Computed values

Compound & Functional & Remark & per-path rate constant for interlayer hopping down the step at 25 °C [s⁻¹] & per-path rate constant for interlayer hopping down the step at 100 °C [s⁻¹] & per-path rate constant for interlayer hopping down the step at 250 °C [s⁻¹] & per-path rate constant for interlayer hopping down the step at 400 °C [s⁻¹] \\
\hline
isolated Zr adatom at the B-type step (triangular microfacet) on Ti(0001) & transition-state theory on PBEsol & the same calculation in r2SCAN+rVV10 missed its lab check on barriers & 1.1e-13 & 1.3e-08 & 0.0074 & 12 \\
single Cu adatom at a close-packed step on vicinal Pt(100) & transition-state theory on RPBE with r2SCAN+rVV10's prefactor & the same calculation in r2SCAN+rVV10 missed its lab check on barriers & 9.7 & 2100 & 950000 & 2.8e+07 \\